DFT results

| compound | symmetry | system | method | remark | result |
|---|---|---|---|---|---|
| monoclinic HfO2 | P21/c | Zr on Hf's site, net spin 0 μB at charge 0 and 1 μB at charge -1 | DD-r2SCAN + one-dimensional multiphonon theory with HSE06 coupling | from an extrapolated curve; near or past the s-wave limit, so it only shows fast capture; such values missed their lab check badly, and real capture can be far faster | σn (direct multiphonon, 300 K, q = 0) 5e-14 cm² |
| 4H-silicon carbide | P6₃mc | iron in an interstitial position (Feᵢ), net spin 3 μB at charge +1 and 2 μB at charge 0, in a metastable form at charge +1 | HSE06 + one-dimensional multiphonon theory | from an extrapolated curve; other routes probably dominate; such values missed their lab check badly, and real capture can be far faster | σn (direct multiphonon, 300 K, q = +1) 4e-19 cm²; σn (direct multiphonon, 150 K, q = +1) 4.3e-19 cm²; σn (direct multiphonon, 450 K, q = +1) 6.8e-19 cm²; direct multiphonon electron capture coefficient at 300 K for the defect in charge state +1 7.8e-12 cm³/s; thermal activation energy of σn near 300 K, electron capture at q = +1 0.02 eV; direct MPE hole capture cross section at 300 K (initial charge 0) 7.4e-23 cm² |
| wurtzite aluminum nitride | P6₃mc | germanium at the nitrogen position (Ge_{N}), net spin 1 μB at charge +4 and 2 μB at charge +3 | HSE06 + one-dimensional multiphonon theory | one charge is never the lowest (negative U); an unsure charge correction; the repulsion is overstated; depends on where the coupling is taken; such values missed their lab check badly, and real capture can be far faster | direct MPE hole capture cross section at 300 K (initial charge +3) 2.3e-22 cm²; direct MPE hole capture cross section at 150 K (initial charge +3) 1.5e-24 cm²; direct MPE hole capture cross section at 450 K (initial charge +3) 2.5e-21 cm²; hole capture coefficient Cp at 300 K by direct multiphonon capture, initial charge state +3 2.2e-15 cm³/s; Ea of the hole-capture cross-section σp(T) around 300 K (initial charge state q = +3) 0.16 eV |
| monoclinic zirconia | - | sulfur at the oxygen position (S_{O}), on the O site with 3 Zr neighbours at a mean 2.09 Å, net spin 0 μB at charge +4 and 1 μB at charge +3 | DD-r2SCAN + one-dimensional multiphonon theory with HSE06 coupling | it has rearranged away from the named sites; one charge is never the lowest (negative U); a lower electronic state was found; one vibration describes it poorly; the host also self-traps holes; the repulsion is overstated; depends on where the coupling is taken; such values missed their lab check badly, and real capture can be far faster | direct MPE hole capture cross section at 300 K (initial charge +3) 1.1e-21 cm² |
| diamond cubic silicon | Fd-3m | tin–platinum complex (Sn_{Si}–Pt_{Si}), net spin 0 μB at charge 0 and 1 μB at charge -1 | r2SCAN + one-dimensional multiphonon theory with HSE06 coupling | the spin is unsure; such values missed their lab check badly, and real capture can be far faster | σn (direct multiphonon, 300 K, q = 0) 4.7e-16 cm² |
| β-Si3N4 | P63/m | interstitial Rh, net spin 1 μB at charge 0 and 0 μB at charge -1 | HSE06 + one-dimensional multiphonon theory | the carrier changes its orbital on the way; such values missed their lab check badly, and real capture can be far faster | σn (direct multiphonon, 300 K, q = 0) 1.6e-17 cm²; σn (direct multiphonon, 150 K, q = 0) 7.6e-18 cm²; σn (direct multiphonon, 450 K, q = 0) 2.6e-17 cm²; direct multiphonon electron capture coefficient at 300 K for the defect in charge state 0 2.1e-10 cm³/s; thermal activation energy of σn near 300 K, electron capture at q = 0 0.03 eV |
| alpha-gallium nitride | - | vacancy–cadmium complex (Va_{N}–Cd_{Ga}), net spin 1 μB at charge +1 and 0 μB at charge 0 | HISS + one-dimensional multiphonon theory with HSE06 coupling | one charge is never the lowest (negative U); other routes probably dominate; such values missed their lab check badly, and real capture can be far faster | σn (direct multiphonon, 300 K, q = +1) 1.4e-24 cm² |
| zinc-blende SiGe | F-43m | interstitial Ge, an ordered alloy, net spin 0 μB at charge +2 and 1 μB at charge +1 | HSE06 + one-dimensional multiphonon theory | one charge is never the lowest (negative U); from an extrapolated curve; other routes probably dominate; depends on where the coupling is taken; such values missed their lab check badly, and real capture can be far faster | σn (direct multiphonon, 300 K, q = +2) 4.4e-17 cm²; σn (direct multiphonon, 150 K, q = +2) 3.7e-18 cm²; σn (direct multiphonon, 450 K, q = +2) 1.6e-16 cm²; direct multiphonon electron capture coefficient at 300 K for the defect in charge state +2 8.9e-10 cm³/s; thermal activation energy of σn near 300 K, electron capture at q = +2 0.09 eV |
| alpha-quartz SiO2 | P3221 | interstitial Au, net spin 1 μB at charge 0 and 0 μB at charge -1, in a metastable form at charge -1 | HSE06 + one-dimensional multiphonon theory | one charge is never the lowest (negative U); such values missed their lab check badly, and real capture can be far faster | σn (direct multiphonon, 300 K, q = 0) 1.2e-17 cm²; σn (direct multiphonon, 150 K, q = 0) 4e-18 cm²; σn (direct multiphonon, 450 K, q = 0) 4e-17 cm²; direct multiphonon electron capture coefficient at 300 K for the defect in charge state 0 2e-10 cm³/s; thermal activation energy of σn near 300 K, electron capture at q = 0 0.06 eV |
| bixbyite indium oxide | Ia-3 | sulfur at the oxygen position (S_{O}), net spin 1 μB at charge +1 and 0 μB at charge 0 | r2SCAN + one-dimensional multiphonon theory with HSE06 coupling | one charge is never the lowest (negative U); other routes probably dominate; such values missed their lab check badly, and real capture can be far faster | σn (direct multiphonon, 300 K, q = +1) 5.7e-15 cm² |
| ZB gallium arsenide | - | vacancy–silicon complex (Va_{As}–Si_{Ga}), net spin 1 μB at charge +1 and 0 μB at charge 0 | DD-r2SCAN + one-dimensional multiphonon theory with HSE06 coupling | one charge is never the lowest (negative U); from an extrapolated curve; other routes probably dominate; such values missed their lab check badly, and real capture can be far faster | σn (direct multiphonon, 300 K, q = +1) 1.8e-20 cm² |
| monoclinic gallium oxide | - | nickel at the gallium position (Ni_{Ga}), on the Ga site with 6 O neighbours at a mean 2.00 Å, net spin 1 μB at charge 0 and 2 μB at charge -1 | DD-r2SCAN + one-dimensional multiphonon theory with HSE06 coupling | the host also self-traps holes; from an extrapolated curve; other routes probably dominate; such values missed their lab check badly, and real capture can be far faster | direct MPE hole capture cross section at 300 K (initial charge -1) 3.1e-16 cm² |
| IGZO | P2/m | nitrogen at the oxygen position (N_{O}), with its cations ordered, on the O site with 2 Ga + 2 Zn neighbours at a mean 1.99 Å, net spin 2 μB at charge +1 and 1 μB at charge 0, in a metastable form at charge 0 | r2SCAN + one-dimensional multiphonon theory with HSE06 coupling | one charge is never the lowest (negative U); other routes probably dominate; depends on where the coupling is taken; such values missed their lab check badly, and real capture can be far faster | σn (direct multiphonon, 300 K, q = +1) 4.3e-21 cm² |
| α-Al2O3 | R-3c | Rh on Al's site, net spin 2 μB at charge +2 and 1 μB at charge +1 | DD-r2SCAN + one-dimensional multiphonon theory with HSE06 coupling | from an extrapolated curve; depends on where the coupling is taken; such values missed their lab check badly, and real capture can be far faster | direct MPE hole capture cross section at 300 K (initial charge +1) 3.1e-19 cm² |